DFT results

amorphous InGaZnO4 (cooled at 3 K/ps), In atom (bonded to 6 O; 3.86 Å from the defect) at interstitial H (charge -1; as a hydroxyl; nearest metals Ga at 2.4 Å, In at 2.5 Å, Zn at 2.6 Å, In at 2.6 Å and Ga at 3.5 Å) / DFT (r2SCAN) (remark: such values missed their lab check, which had only other elements; a learned potential made the glass; metals trap two of the electrons, and in HSE06 such forms are almost never as stable as charge +1; includes a lasting rearrangement of the glass) / nuclear quadrupole interaction constant C_Q(¹¹⁵In): 327 MHz / electric field gradient asymmetry parameter: 0.41
amorphous In-Ga-Zn-O (In:Ga:Zn = 5:1:3), In atom (bonded to 5 O; 3.12 Å from the defect) at interstitial H (charge -1; as a hydroxyl; nearest metals Ga at 2.4 Å, Ga at 2.5 Å, In at 2.6 Å, Zn at 3.0 Å and In at 3.1 Å) / LAK on r2SCAN geometries (remark: such values missed their lab check, which had only other elements; a learned potential made the glass; it may ionize in a larger cell; metals trap two of the electrons, and in HSE06 such forms are almost never as stable as charge +1; includes a lasting rearrangement of the glass) / nuclear quadrupole interaction constant C_Q(¹¹⁵In): -228 MHz